First-principles data

formula & case & theory & remark & NQCC C_Q for ¹⁷O [MHz] & electric-field-gradient (EFG) asymmetry η \\
\hline
InGaZnO$_4$ (amorphous, low density, 5.53 g/cm³) & O atom (neighbours Ga at 1.82 Å (which has 4 O), In at 2.14 Å (4 O), In at 2.19 Å (6 O); 2.94 Å from the defect) at an O vacancy holding two H (charge 0; as two H on metals; the missing O was bonded to 2 In and 2 Zn; nearest metals In at 2.0 Å, Zn at 2.2 Å, In at 2.3 Å, Zn at 2.5 Å and Zn at 3.5 Å) & HSE06 on r2SCAN geometries & such values missed their lab check; a learned potential made the glass & 5.96 & 0.41 \\